Simulation summary

With r2SCAN, we obtain for monoclinic GaAl$_{2}$As$_{3}$ in Cc, #9 a volume per atom of 23 Å³/atom.
Calculations on cubic Y$_{2}$NiIr in Fm$\bar{3}$m, #225 with r2SCAN yield a volume per atom of 20 Å³/atom.
With r2SCAN, we obtain for orthorhombic CaTh$_{2}$Sb$_{3}$ in Immm, #71 a mean energy for a set of vacant lattice sites of 2.32 eV.
Calculations on rhombohedral LaThSe$_{2}$ in R$\bar{3}$m, #166 with r2SCAN yield a formation enthalpy of -2.0 eV atom⁻¹.
Calculations on O vacancy in Sr2CdTeO6 in P21/c with the study of a defect in HSE06 (with r²SCAN's lattice and size correction) yield a HSE06 donor ionization energy of 1.30 eV and a depth of the deepest anion vacancy level from the nearest band edge (HSE06) of 1.33 eV.
With r2SCAN, we obtain for Cs8(NO2)(N3)7 in Pmm2 a crystallographic density D$_{x}$ of 3.37 g/cm^3, a ΔE vs. competing phases of 19 meV/atom and a cohesive energy of the solid of 3.93 eV atom⁻¹.
With r2SCAN, we obtain for triclinic Ga$_{14}$O$_{20}$S in P$\bar{1}$, #2 an elastic shear modulus of 72 GPa and a Young's modulus of 190 GPa.
With r2SCAN, we obtain for LiCuAl2S4 in Cmc21 a formation enthalpy of -1.2 eV atom⁻¹.
Calculations on rhombohedral LuYCu$_{2}$O$_{4}$ in R$\bar{3}$m, #166 with optB86b-vdW yield a volume per atom of 15 Å³/atom.
Calculations on orthorhombic K$_{3}$TaNb$_{2}$O$_{9}$ in Cmm2, #35 with r²SCAN for the defects, against the other code's G0W0 band edges yield an n-type doping limit below the G0W0 CBM of -1.23 eV.
Experiment gives GaAs0.5Sb0.5 (alloy, F-43m) a band gap of 0.81 eV. With evGW0 from r²SCAN, we obtain for tetragonal Ga$_{2}$SbAs in I$\bar{4}$2d, #122 an evGW0 direct band gap of 1.15 eV.
Calculations on Ba23HfN8F24 in Cm with r²SCANh yield a theoretical band gap including spin-orbit coupling of 1.33 eV, a crystallographic density D$_{x}$ of 5.13 g/cm^3 and a ΔE vs. competing phases of 87 meV/atom.
With r2SCAN, we obtain for a neutral oxygen vacancy defect (VO) in monoclinic Ag$_{3}$SiO$_{4}$ in C2/c, #15 (O-rich conditions) a ΔE$_{f}$ of 2.5 eV.
With r2SCAN, we obtain for rhombohedral WB$_{6}$O$_{12}$ in R$\bar{3}$, #148 a formation enthalpy of -2.4 eV atom⁻¹.
Calculations on cubic Ta$_{2}$FeCo$_{3}$Al$_{2}$ (2 1 1) in Pn$\bar{3}$m, #224 with r2SCAN yield a surface energy of 3.0 J m-2.
Calculations on monoclinic Cu$_{2}$HgSnTeSe$_{3}$ in Cm, #8 with r²SCAN+rVV10 yield a compression modulus of 60 GPa.